Relaxed structures from a DFT study of Sc on Al's site next to a vacancy of N in AlN (P63mc)

They can include metastable forms and reference structures, such as a clean host or a free molecule. Learned potentials proposed many of the starting structures, and made any amorphous part.

A periodic cell (Al149N149Sc, charge +1), relaxed in DD-r2SCAN (23.6% exact exchange):
299
Lattice="15.468 0 0 -7.734 13.3956 0 0 0 14.8518" pbc="T T T"
Al 7.733 4.461 -0.001
Al 7.733 9.82 0.021
Al -3.088 12.506 -0.001
Al 3.086 12.506 -0.001
N -0.001 1.794 1.887
N 3.097 1.792 1.887
N 6.186 1.785 1.89
N 9.279 1.785 1.89
N 12.368 1.792 1.887
N -1.55 4.468 1.888
N 1.547 4.468 1.889
N 4.64 4.462 1.887
N 7.733 4.461 1.891
N 10.825 4.462 1.887
N -3.096 7.145 1.89
N -0.001 7.146 1.889
N 3.093 7.145 1.89
N 6.186 7.131 1.881
N 9.279 7.131 1.881
N -4.63 9.829 1.882
N -1.545 9.826 1.887
N 1.542 9.826 1.887
N 4.627 9.829 1.882
N -6.176 12.523 1.89
N -3.095 12.504 1.894
N -0.001 12.503 1.891
N 3.092 12.504 1.894
N 6.173 12.523 1.89
N 7.733 9.841 1.991
Al 7.732 11.67 2.358
Al 1.551 0.922 2.463
Al 4.642 0.896 2.472
Al 7.733 0.893 2.473
Al 10.823 0.896 2.472
Al 13.914 0.922 2.463
Al -0.001 3.585 2.471
Al 3.094 3.578 2.471
Al 6.186 3.57 2.474
Al 9.279 3.57 2.474
Al 12.371 3.578 2.472
Al 4.634 6.243 2.474
Al 7.733 6.243 2.473
Al 10.831 6.243 2.474
Al -1.547 6.254 2.473
Al 1.544 6.254 2.473
Al -3.082 8.928 2.472
Al -0.001 8.931 2.473
Al 3.08 8.928 2.472
Al 6.139 8.901 2.458
Al 9.326 8.901 2.459
Al -4.633 11.607 2.466
Al -1.545 11.609 2.473
Al 1.542 11.609 2.473
Al 4.63 11.607 2.466
N 6.079 8.864 4.332
N 9.385 8.864 4.332
N 1.542 0.916 4.356
N 4.634 0.89 4.366
N 7.733 0.89 4.365
N 10.831 0.89 4.366
N 13.923 0.916 4.356
N -0.001 3.58 4.363
N 3.088 3.571 4.363
N 6.184 3.567 4.366
N 9.281 3.567 4.366
N 12.377 3.571 4.363
N 4.625 6.229 4.364
N 7.733 6.247 4.367
N 10.841 6.23 4.365
N -1.545 6.251 4.364
N 1.542 6.251 4.364
N -3.07 8.928 4.363
N -0.001 8.93 4.364
N 3.067 8.928 4.363
N -4.668 11.601 4.364
N -1.552 11.609 4.366
N 1.55 11.609 4.366
N 4.665 11.601 4.364
Sc 7.733 9.886 4.843
Al -3.089 7.139 4.95
Al -0.001 7.145 4.95
Al 3.087 7.139 4.95
Al -0.001 1.811 4.953
Al 3.102 1.8 4.953
Al 6.187 1.783 4.95
Al 9.278 1.783 4.95
Al 12.363 1.8 4.953
Al -1.548 4.471 4.95
Al 1.546 4.471 4.95
Al 4.636 4.455 4.953
Al 7.733 4.457 4.951
Al 10.829 4.455 4.953
Al 6.166 7.107 4.956
Al 9.299 7.107 4.956
Al -4.6 9.805 4.958
Al -1.537 9.822 4.954
Al 1.534 9.822 4.954
Al 4.597 9.805 4.959
Al -3.091 12.504 4.952
Al -0.001 12.503 4.95
Al 3.088 12.504 4.952
Al -6.151 12.57 4.953
Al 6.148 12.569 4.953
N -0.001 1.788 6.84
N 3.089 1.783 6.84
N 6.184 1.782 6.84
N 9.281 1.782 6.84
N 12.376 1.783 6.84
N -1.548 4.465 6.841
N 1.546 4.465 6.841
N 4.638 4.461 6.843
N 7.733 4.462 6.842
N 10.827 4.461 6.843
N -3.096 7.144 6.842
N -0.001 7.145 6.841
N 3.093 7.144 6.841
N 6.185 7.141 6.845
N 9.28 7.141 6.845
N -4.64 9.821 6.844
N -1.547 9.823 6.844
N 1.545 9.824 6.844
N 4.637 9.821 6.844
N -6.2 12.5 6.826
N -3.102 12.5 6.839
N -0.001 12.501 6.84
N 3.099 12.499 6.839
N 6.197 12.5 6.826
N 7.733 9.832 6.897
Al 1.544 0.903 7.434
Al 4.639 0.892 7.428
Al 7.733 0.891 7.426
Al 10.826 0.892 7.428
Al 13.922 0.903 7.434
Al -0.001 3.579 7.428
Al 3.091 3.573 7.429
Al 6.186 3.569 7.427
Al 9.279 3.569 7.427
Al 12.374 3.573 7.429
Al 4.636 6.247 7.431
Al 7.733 6.247 7.431
Al 10.829 6.247 7.431
Al -1.547 6.252 7.426
Al 1.545 6.252 7.426
Al -3.089 8.927 7.433
Al -0.001 8.929 7.429
Al 3.087 8.927 7.433
Al 6.178 8.922 7.443
Al 9.287 8.922 7.443
Al -4.64 11.603 7.431
Al -1.547 11.608 7.427
Al 1.545 11.608 7.427
Al 4.637 11.603 7.431
Al 7.733 11.617 7.462
N 1.545 0.89 9.319
N 4.638 0.892 9.316
N 7.733 0.892 9.316
N 10.828 0.892 9.316
N 13.92 0.889 9.319
N -0.001 3.571 9.317
N 3.091 3.57 9.317
N 6.186 3.57 9.317
N 9.28 3.57 9.317
N 12.374 3.57 9.318
N -1.548 6.251 9.316
N 1.545 6.251 9.316
N 4.639 6.25 9.32
N 7.733 6.251 9.322
N 10.826 6.25 9.32
N -3.096 8.931 9.321
N -0.001 8.931 9.318
N 3.093 8.931 9.321
N 6.182 8.928 9.33
N 9.283 8.928 9.33
N -4.648 11.61 9.319
N -1.55 11.61 9.316
N 1.547 11.61 9.316
N 4.645 11.61 9.32
N 7.733 11.618 9.337
Al -0.001 1.789 9.905
Al 3.095 1.787 9.903
Al 6.187 1.785 9.901
Al 9.279 1.785 9.901
Al 12.371 1.787 9.903
Al -1.548 4.466 9.902
Al 1.546 4.466 9.902
Al 4.64 4.463 9.902
Al 7.733 4.463 9.902
Al 10.826 4.463 9.902
Al -3.094 7.143 9.903
Al -0.001 7.144 9.902
Al 3.091 7.143 9.903
Al 6.185 7.141 9.91
Al 9.281 7.141 9.91
Al -4.64 9.822 9.911
Al -1.547 9.824 9.903
Al 1.544 9.824 9.903
Al 4.638 9.822 9.911
Al 7.733 9.821 9.907
Al -6.187 12.505 9.92
Al -3.094 12.503 9.902
Al -0.001 12.503 9.901
Al 3.092 12.503 9.902
Al 6.184 12.505 9.92
N -0.001 1.788 11.794
N 3.093 1.786 11.793
N 6.186 1.785 11.792
N 9.28 1.785 11.792
N 12.373 1.786 11.793
N -1.548 4.466 11.791
N 1.546 4.466 11.791
N 4.64 4.465 11.792
N 7.733 4.464 11.792
N 10.826 4.465 11.792
N -3.095 7.145 11.792
N -0.001 7.145 11.792
N 3.092 7.145 11.792
N 6.186 7.147 11.802
N 9.279 7.146 11.802
N -4.643 9.824 11.803
N -1.548 9.825 11.792
N 1.546 9.825 11.792
N 4.641 9.824 11.803
N 7.733 9.826 11.805
N -6.19 12.503 11.81
N -3.095 12.503 11.792
N -0.001 12.503 11.792
N 3.093 12.503 11.792
N 6.187 12.503 11.81
Al 1.547 0.9 12.377
Al 4.641 0.894 12.376
Al 7.733 0.893 12.376
Al 10.825 0.894 12.376
Al 13.919 0.9 12.377
Al -0.001 3.577 12.375
Al 3.093 3.575 12.374
Al 6.186 3.571 12.375
Al 9.279 3.571 12.375
Al 12.373 3.575 12.374
Al 4.637 6.25 12.376
Al 7.733 6.247 12.377
Al 10.829 6.25 12.375
Al -1.547 6.253 12.375
Al 1.545 6.253 12.375
Al -3.092 8.929 12.376
Al -0.001 8.93 12.375
Al 3.089 8.929 12.376
Al 6.187 8.93 12.386
Al 9.278 8.93 12.386
Al -4.636 11.61 12.379
Al -1.547 11.61 12.376
Al 1.544 11.61 12.376
Al 4.634 11.61 12.379
Al 7.733 11.607 12.391
N 1.546 0.901 14.269
N 4.64 0.894 14.268
N 7.733 0.893 14.267
N 10.826 0.894 14.268
N 13.919 0.901 14.269
N -0.001 3.577 14.266
N 3.092 3.575 14.265
N 6.186 3.571 14.267
N 9.28 3.572 14.266
N 12.373 3.575 14.265
N 7.733 6.248 14.266
N -1.548 6.253 14.266
N 1.545 6.253 14.266
N 4.637 6.251 14.266
N 10.828 6.251 14.265
N -3.093 8.93 14.266
N -0.001 8.931 14.265
N 3.09 8.93 14.266
N 6.192 8.935 14.291
N 9.274 8.935 14.291
N -4.638 11.613 14.271
N -1.548 11.611 14.267
N 1.545 11.611 14.267
N 4.636 11.613 14.271
N 7.733 11.609 14.304
Al -0.001 1.797 14.846
Al 3.098 1.794 14.847
Al 6.188 1.787 14.85
Al 9.278 1.787 14.85
Al 12.367 1.794 14.847
Al -1.549 4.469 14.848
Al 1.546 4.469 14.848
Al 4.64 4.465 14.848
Al 10.825 4.465 14.848
Al -3.094 7.144 14.85
Al -0.001 7.146 14.849
Al 3.091 7.144 14.85
Al 6.185 7.133 14.845
Al 9.28 7.133 14.845
Al -4.632 9.825 14.845
Al -1.545 9.824 14.848
Al 1.543 9.824 14.848
Al 4.629 9.825 14.845
Al -6.174 12.516 14.833
Al 6.171 12.516 14.833
Al -0.001 12.504 14.85

A periodic cell (Al149N149Sc, net moment 1 μB), relaxed in DD-r2SCAN (23.6% exact exchange):
299
Lattice="15.468 0 0 -7.734 13.3956 0 0 0 14.8518" pbc="T T T"
Al -0.008 1.797 0.003
Al 3.09 1.795 -0.001
Al 6.193 1.798 0.003
Al 9.284 1.784 0.003
Al 12.376 1.78 0.001
Al 10.816 4.433 0.005
Al -1.555 4.464 0
Al 1.54 4.471 -0.001
Al 4.635 4.468 -0.001
Al 7.726 4.454 0.003
Al 3.084 7.147 0
Al 6.177 7.143 -0.001
Al 1.543 9.831 0
Al 4.626 9.825 0.003
Al 7.706 9.817 0.003
Al -6.196 12.53 0.003
Al 0.022 12.528 0.005
Al 3.099 12.504 0.001
Al 6.188 12.502 0.001
N -0.004 1.791 1.894
N 3.091 1.79 1.892
N 6.189 1.79 1.895
N 9.282 1.785 1.895
N 12.374 1.785 1.892
N -1.552 4.468 1.89
N 1.542 4.469 1.891
N 4.637 4.467 1.892
N 7.732 4.462 1.895
N 10.825 4.46 1.895
N -0.007 7.148 1.887
N 3.088 7.147 1.891
N 6.182 7.144 1.892
N 9.274 7.138 1.891
N -3.101 7.153 1.868
N -1.557 9.826 1.87
N 1.542 9.826 1.89
N 4.634 9.825 1.894
N 7.728 9.823 1.897
N -6.19 12.507 1.897
N -3.092 12.511 1.891
N 0.003 12.507 1.895
N 3.094 12.503 1.893
N 6.187 12.503 1.893
N -4.633 9.819 1.972
Al 1.544 0.897 2.478
Al 4.639 0.899 2.477
Al 7.734 0.897 2.48
Al 10.828 0.893 2.478
Al 13.921 0.892 2.477
Al -0.004 3.575 2.476
Al 3.09 3.575 2.474
Al 6.183 3.574 2.478
Al 9.277 3.57 2.48
Al 12.372 3.57 2.477
Al 7.728 6.249 2.477
Al -1.553 6.254 2.467
Al 1.541 6.254 2.473
Al 4.635 6.253 2.474
Al 10.82 6.251 2.471
Al -3.086 8.926 2.503
Al -0.005 8.934 2.467
Al 3.089 8.932 2.476
Al 6.183 8.93 2.478
Al 9.275 8.926 2.484
Al -4.64 11.616 2.484
Al -1.55 11.616 2.471
Al 1.547 11.612 2.478
Al 4.64 11.61 2.477
Al 7.735 11.609 2.479
N 1.545 0.895 4.37
N 4.64 0.895 4.369
N 7.733 0.894 4.37
N 10.827 0.893 4.368
N 13.92 0.893 4.368
N -0.003 3.574 4.366
N 3.091 3.574 4.366
N 6.184 3.574 4.368
N 9.279 3.572 4.369
N 12.374 3.572 4.368
N -1.552 6.253 4.361
N 1.543 6.253 4.365
N 4.637 6.252 4.366
N 7.732 6.25 4.369
N 10.828 6.253 4.366
N -3.083 8.924 4.385
N -0.004 8.933 4.361
N 3.09 8.931 4.366
N 6.184 8.931 4.37
N 9.273 8.925 4.378
N -4.64 11.618 4.378
N -1.548 11.608 4.366
N 1.547 11.61 4.368
N 4.64 11.61 4.368
N 7.735 11.609 4.372
Al -1.548 4.466 4.949
Al 1.544 4.467 4.949
Al 10.827 4.465 4.949
Al -0.004 7.146 4.947
Al 3.091 7.145 4.949
Al -4.642 9.824 4.942
Al 1.545 9.824 4.949
Al -0.001 12.503 4.949
Al -0.002 1.787 4.951
Al 3.092 1.788 4.951
Al 6.186 1.788 4.951
Al 9.281 1.786 4.952
Al 12.374 1.785 4.951
Al 4.637 4.467 4.95
Al 7.731 4.465 4.951
Al -3.094 7.141 4.961
Al 6.184 7.144 4.951
Al 9.278 7.144 4.956
Al -1.544 9.825 4.961
Al 4.638 9.824 4.951
Al 7.732 9.822 4.957
Al -6.187 12.505 4.957
Al -3.094 12.505 4.956
Al 3.094 12.503 4.951
Al 6.187 12.502 4.951
N -0.001 1.786 6.841
N 3.093 1.788 6.841
N 6.187 1.787 6.841
N 9.281 1.785 6.841
N 12.375 1.785 6.841
N -1.547 4.466 6.84
N 1.546 4.466 6.84
N 4.639 4.466 6.841
N 7.733 4.465 6.841
N 10.827 4.465 6.84
N -0.002 7.145 6.839
N 3.092 7.144 6.84
N 6.185 7.144 6.841
N 9.281 7.144 6.85
N -4.639 9.822 6.843
N 1.546 9.823 6.84
N 4.64 9.823 6.841
N -3.094 12.502 6.85
N 0 12.503 6.841
N 3.094 12.502 6.841
N 6.187 12.502 6.842
N -3.094 7.144 6.852
N -1.546 9.823 6.852
N 7.736 9.822 6.85
N -6.185 12.502 6.85
Al 1.547 0.894 7.426
Al 4.64 0.895 7.425
Al 7.734 0.894 7.424
Al 10.828 0.892 7.425
Al 13.921 0.892 7.425
Al 0 3.572 7.424
Al 3.093 3.573 7.426
Al 6.186 3.573 7.425
Al 9.28 3.571 7.423
Al 12.374 3.571 7.423
Al -1.545 6.25 7.427
Al 10.827 6.248 7.428
Al 1.546 6.251 7.424
Al 4.639 6.251 7.426
Al 7.731 6.25 7.425
Al -3.097 8.932 7.433
Al 0.002 8.929 7.427
Al 3.094 8.93 7.424
Al 6.186 8.929 7.426
Al 9.286 8.932 7.435
Al -4.64 11.604 7.435
Al -1.545 11.611 7.428
Al 1.548 11.61 7.423
Al 4.641 11.609 7.425
Al 7.733 11.61 7.426
N 1.548 0.894 9.315
N 4.64 0.896 9.314
N 7.734 0.894 9.313
N 10.829 0.892 9.315
N 13.922 0.892 9.316
N 0.001 3.571 9.315
N 3.093 3.573 9.317
N 6.186 3.573 9.315
N 9.28 3.571 9.313
N 12.376 3.57 9.314
N -1.544 6.249 9.317
N 7.731 6.25 9.314
N 10.83 6.247 9.317
N 1.547 6.251 9.315
N 4.639 6.251 9.317
N -3.094 8.93 9.335
N 0.003 8.928 9.318
N 3.094 8.93 9.315
N 6.187 8.928 9.315
N 9.292 8.933 9.337
N -4.637 11.598 9.337
N -1.542 11.609 9.318
N 1.549 11.609 9.314
N 4.642 11.609 9.316
N 7.733 11.61 9.315
Al 0 1.785 9.9
Al 3.094 1.787 9.902
Al 6.188 1.787 9.899
Al 9.282 1.785 9.898
Al 12.375 1.784 9.9
Al -1.546 4.46 9.898
Al 1.547 4.465 9.9
Al 4.64 4.465 9.901
Al 7.733 4.463 9.899
Al 10.828 4.459 9.898
Al -3.092 7.137 9.897
Al 0.003 7.142 9.9
Al 3.094 7.144 9.9
Al 6.186 7.144 9.902
Al 9.279 7.136 9.897
Al -4.632 9.818 9.943
Al -1.54 9.825 9.897
Al 1.551 9.825 9.899
Al 4.641 9.823 9.9
Al 7.731 9.825 9.899
Al -6.19 12.504 9.898
Al -3.087 12.507 9.897
Al 0.005 12.505 9.898
Al 3.096 12.502 9.9
Al 6.188 12.502 9.902
N -0.002 1.787 11.79
N 3.093 1.788 11.793
N 6.191 1.789 11.788
N 9.284 1.784 11.788
N 12.376 1.783 11.79
N -1.547 4.458 11.789
N 1.544 4.466 11.792
N 4.639 4.466 11.792
N 7.733 4.46 11.788
N 10.827 4.455 11.785
N -3.087 7.127 11.792
N 0 7.144 11.791
N 3.091 7.145 11.792
N 6.185 7.144 11.793
N 9.277 7.126 11.78
N -1.53 9.826 11.793
N 1.552 9.827 11.789
N 4.638 9.824 11.79
N 7.727 9.826 11.783
N -6.193 12.507 11.783
N -3.08 12.514 11.78
N 0.008 12.507 11.786
N 3.097 12.503 11.79
N 6.188 12.502 11.793
N -4.621 9.812 11.893
Al 1.544 0.897 12.379
Al 4.645 0.903 12.379
Al 7.737 0.897 12.375
Al 10.829 0.892 12.375
Al 13.922 0.891 12.376
Al 0 3.57 12.376
Al 3.092 3.574 12.378
Al 6.186 3.573 12.377
Al 9.278 3.567 12.375
Al 12.373 3.566 12.375
Al -1.539 6.238 12.371
Al 7.727 6.242 12.378
Al 10.817 6.237 12.373
Al 1.547 6.251 12.377
Al 4.638 6.252 12.378
Al -3.04 8.898 12.389
Al 0.015 8.93 12.372
Al 3.095 8.932 12.376
Al 6.182 8.931 12.379
Al 9.246 8.901 12.377
Al -1.54 11.625 12.373
Al 1.551 11.613 12.375
Al 4.642 11.609 12.376
Al 7.736 11.608 12.378
Al -4.633 11.654 12.377
N 9.157 8.856 14.233
N -4.638 11.753 14.233
N 1.532 0.92 14.269
N 4.65 0.929 14.267
N 7.741 0.908 14.267
N 10.829 0.892 14.268
N 13.92 0.892 14.268
N -0.008 3.581 14.267
N 3.086 3.582 14.268
N 6.181 3.576 14.267
N 9.271 3.558 14.267
N 12.372 3.564 14.267
N 7.708 6.224 14.267
N 10.789 6.192 14.258
N -1.559 6.253 14.261
N 1.534 6.258 14.267
N 4.628 6.253 14.268
N -0.008 8.94 14.261
N 3.081 8.933 14.267
N 6.156 8.93 14.269
N 1.553 11.615 14.267
N 4.64 11.61 14.268
N 7.733 11.61 14.27
N -1.515 11.672 14.258
Sc -4.515 9.751 14.747
Al -3.14 7.113 14.81
Al 9.252 7.113 14.847
Al -0.015 7.153 14.849
Al -1.543 9.879 14.813
Al -3.081 12.542 14.848

A periodic cell (Al149N149Sc, charge -1, net moment 2 μB), relaxed in DD-r2SCAN (23.6% exact exchange):
299
Lattice="15.468 0 0 -7.734 13.3956 0 0 0 14.8518" pbc="T T T"
Al -0.009 1.798 0.002
Al 6.193 1.794 0.003
Al 9.283 1.784 0.003
Al 12.375 1.784 0.002
Al -1.56 4.479 0.003
Al 1.538 4.472 0
Al 4.636 4.467 0
Al 7.729 4.455 0.003
Al 10.823 4.451 0.007
Al 3.083 7.148 0
Al -3.124 7.198 0.005
Al -0.023 7.157 0.003
Al -1.609 9.822 0.005
Al 1.528 9.827 0.003
Al 4.625 9.824 0.002
Al 0.01 12.513 0.007
Al 3.095 12.502 0.002
Al 6.19 12.5 -0.001
N -0.003 1.788 1.894
N 3.093 1.789 1.891
N 6.19 1.79 1.896
N 9.283 1.784 1.895
N 12.375 1.783 1.894
N -1.545 4.458 1.894
N 1.545 4.466 1.893
N 4.638 4.466 1.892
N 7.732 4.46 1.896
N 10.823 4.451 1.899
N -3.091 7.103 1.929
N -0.001 7.144 1.897
N 3.091 7.145 1.893
N 6.183 7.143 1.891
N 9.276 7.134 1.894
N -1.51 9.841 1.929
N 1.553 9.825 1.894
N 4.637 9.824 1.894
N 7.727 9.821 1.892
N -6.189 12.509 1.892
N -3.087 12.511 1.894
N 0.009 12.512 1.899
N 3.096 12.503 1.894
N 6.188 12.502 1.892
N -4.642 9.824 1.998
Al -3.082 8.923 2.442
Al 1.546 0.893 2.473
Al 4.641 0.894 2.474
Al 7.735 0.896 2.479
Al 10.828 0.892 2.478
Al 13.922 0.891 2.475
Al -0.001 3.571 2.476
Al 3.091 3.573 2.474
Al 6.185 3.573 2.478
Al 9.278 3.568 2.479
Al 12.374 3.571 2.478
Al -1.545 6.242 2.485
Al 7.732 6.25 2.474
Al 10.824 6.242 2.48
Al 1.544 6.252 2.475
Al 4.638 6.252 2.474
Al 0.008 8.933 2.485
Al 3.094 8.931 2.476
Al 6.187 8.93 2.473
Al 9.284 8.929 2.476
Al -4.638 11.607 2.476
Al -1.541 11.616 2.48
Al 1.547 11.61 2.478
Al 4.642 11.609 2.475
Al 7.74 11.606 2.47
N 1.545 0.896 4.367
N 4.641 0.899 4.368
N 7.735 0.896 4.371
N 10.828 0.892 4.37
N 13.921 0.892 4.367
N 0.001 3.57 4.368
N 3.092 3.574 4.366
N 6.184 3.573 4.369
N 9.278 3.569 4.371
N 12.375 3.569 4.37
N -1.538 6.243 4.377
N 1.549 6.249 4.367
N 7.728 6.247 4.368
N 10.821 6.245 4.375
N 4.638 6.251 4.366
N -3.078 8.921 4.367
N 0.012 8.926 4.377
N 3.095 8.93 4.368
N 6.183 8.929 4.366
N 9.267 8.921 4.376
N -4.64 11.625 4.376
N -1.545 11.618 4.375
N 1.549 11.61 4.37
N 4.64 11.61 4.367
N 7.734 11.609 4.366
Al 0 1.786 4.95
Al 3.092 1.787 4.948
Al -3.092 7.143 4.939
Al 6.185 7.144 4.948
Al -4.635 9.82 4.912
Al -1.545 9.821 4.939
Al 4.64 9.823 4.95
Al 7.733 9.821 4.949
Al -6.186 12.504 4.949
Al 6.189 12.501 4.948
Al 6.186 1.787 4.951
Al 9.281 1.785 4.954
Al 12.375 1.785 4.952
Al -1.546 4.462 4.954
Al 1.546 4.465 4.951
Al 4.638 4.466 4.951
Al 7.732 4.464 4.951
Al 10.826 4.463 4.951
Al 0.003 7.142 4.953
Al 3.093 7.144 4.951
Al 9.276 7.142 4.951
Al 1.55 9.824 4.954
Al -3.094 12.507 4.951
Al 0.001 12.504 4.951
Al 3.094 12.502 4.952
N -0.002 1.787 6.841
N 3.092 1.789 6.84
N 6.187 1.788 6.842
N 9.281 1.785 6.844
N 12.373 1.785 6.843
N -1.548 4.461 6.843
N 1.546 4.465 6.843
N 4.638 4.466 6.842
N 7.732 4.464 6.842
N 10.827 4.46 6.841
N -3.094 7.141 6.836
N 0.002 7.143 6.842
N 3.092 7.144 6.843
N 6.184 7.144 6.84
N 9.277 7.141 6.842
N -4.642 9.824 6.822
N -1.545 9.824 6.836
N 1.549 9.825 6.843
N 4.638 9.824 6.841
N 7.729 9.824 6.841
N -6.191 12.506 6.841
N -3.093 12.507 6.842
N 0.003 12.505 6.841
N 3.094 12.503 6.843
N 6.184 12.504 6.84
Al 1.546 0.894 7.424
Al 4.639 0.895 7.424
Al 7.733 0.893 7.427
Al 10.827 0.893 7.428
Al 13.92 0.893 7.426
Al -0.001 3.572 7.428
Al 3.092 3.572 7.427
Al 6.186 3.572 7.426
Al 9.28 3.572 7.427
Al 12.373 3.571 7.427
Al 10.827 6.25 7.417
Al -1.548 6.251 7.42
Al 1.546 6.251 7.428
Al 4.639 6.252 7.427
Al 7.731 6.251 7.424
Al -3.098 8.933 7.41
Al -0.001 8.931 7.42
Al 3.092 8.931 7.428
Al 6.185 8.93 7.424
Al 9.283 8.932 7.414
Al -4.641 11.606 7.414
Al -1.546 11.61 7.417
Al 1.546 11.61 7.427
Al 4.64 11.61 7.426
Al 7.732 11.61 7.421
N 1.545 0.898 9.312
N 4.639 0.899 9.312
N 7.733 0.894 9.317
N 10.827 0.893 9.318
N 13.919 0.894 9.317
N -0.002 3.574 9.318
N 3.091 3.574 9.318
N 6.184 3.573 9.316
N 9.279 3.572 9.317
N 12.373 3.572 9.317
N 7.728 6.249 9.312
N 10.826 6.248 9.304
N -1.546 6.251 9.308
N 1.545 6.251 9.318
N 4.637 6.252 9.318
N -3.101 8.934 9.304
N 0 8.929 9.308
N 3.09 8.93 9.318
N 6.181 8.929 9.312
N 9.278 8.93 9.308
N -4.642 11.612 9.308
N -1.545 11.611 9.304
N 1.546 11.61 9.317
N 4.638 11.61 9.317
N 7.729 11.612 9.309
Al -0.002 1.788 9.902
Al 3.092 1.786 9.903
Al 6.186 1.787 9.902
Al 9.279 1.786 9.903
Al 12.373 1.787 9.903
Al -1.55 4.469 9.902
Al 1.544 4.467 9.904
Al 4.638 4.466 9.903
Al 7.732 4.465 9.902
Al 10.826 4.468 9.903
Al -3.096 7.147 9.887
Al -0.004 7.146 9.9
Al 3.09 7.145 9.904
Al 6.186 7.145 9.903
Al 9.28 7.14 9.89
Al -4.646 9.826 9.904
Al -1.55 9.823 9.887
Al 1.541 9.823 9.902
Al 4.637 9.823 9.902
Al 7.73 9.825 9.892
Al -6.191 12.505 9.892
Al -3.091 12.504 9.89
Al -0.004 12.501 9.903
Al 3.091 12.502 9.904
Al 6.186 12.503 9.902
N -0.005 1.792 11.791
N 3.092 1.789 11.793
N 6.189 1.79 11.79
N 9.28 1.786 11.792
N 12.372 1.787 11.793
N -1.551 4.468 11.792
N 1.543 4.468 11.794
N 4.638 4.466 11.794
N 7.731 4.461 11.79
N 10.826 4.465 11.79
N -3.091 7.136 11.765
N -0.004 7.146 11.79
N 3.089 7.145 11.794
N 6.183 7.144 11.793
N 9.276 7.128 11.771
N -4.668 9.839 11.799
N -1.539 9.824 11.765
N 1.542 9.824 11.792
N 4.632 9.824 11.791
N 7.715 9.828 11.774
N -6.201 12.516 11.774
N -3.082 12.514 11.771
N -0.002 12.503 11.79
N 3.091 12.503 11.793
N 6.183 12.504 11.792
Al 1.541 0.897 12.38
Al 4.643 0.895 12.379
Al 7.732 0.892 12.379
Al 10.826 0.893 12.378
Al 13.92 0.894 12.378
Al -0.006 3.577 12.379
Al 3.09 3.574 12.379
Al 6.186 3.572 12.379
Al 9.28 3.574 12.379
Al 12.37 3.575 12.379
Al 7.733 6.247 12.379
Al -1.557 6.258 12.379
Al 1.539 6.255 12.38
Al 4.636 6.253 12.38
Al 10.83 6.26 12.385
Al -3.091 8.928 12.398
Al -0.011 8.935 12.379
Al 3.086 8.933 12.379
Al 6.18 8.932 12.38
Al 9.251 8.91 12.365
Al -4.638 11.645 12.365
Al -1.554 11.602 12.385
Al 1.541 11.611 12.379
Al 4.638 11.61 12.378
Al 7.736 11.608 12.373
N 9.156 8.85 14.219
N -4.634 11.757 14.219
N 1.53 0.92 14.268
N 4.652 0.926 14.267
N 7.74 0.902 14.27
N 10.829 0.892 14.27
N 13.919 0.893 14.269
N -0.011 3.584 14.27
N 3.086 3.581 14.269
N 6.182 3.575 14.269
N 9.275 3.562 14.27
N 12.373 3.565 14.27
N 7.711 6.224 14.268
N 10.808 6.21 14.27
N -1.565 6.263 14.269
N 1.533 6.259 14.271
N 4.629 6.253 14.269
N -0.02 8.94 14.269
N 3.077 8.933 14.27
N 6.155 8.931 14.268
N -1.521 11.646 14.27
N 1.551 11.613 14.27
N 4.639 11.611 14.269
N 7.733 11.61 14.265
Sc -4.458 9.717 14.711
Al 3.091 1.79 14.848
Al 6.182 7.144 14.848
Al 9.264 7.12 14.846
Al 7.72 9.813 14.847
Al -6.185 12.519 14.847
Al -3.081 12.528 14.846
